Compound, Case, Functional, Remark, "Shortest distance across the vacancy, Hf-Hf [Å]"
O vacancy in a Ti3AlC(001)/monoclinic HfO2(001)/Ti3AlC(001) stack, "monoclinic HfO2 region, 4.3 Å away from the last atomic plane of the electrode at interface 2, bonded to 4×Hf, 7.5×10¹³ cm⁻²", HSE06, one site in one model; includes a false magnetism of the electrode, 3.38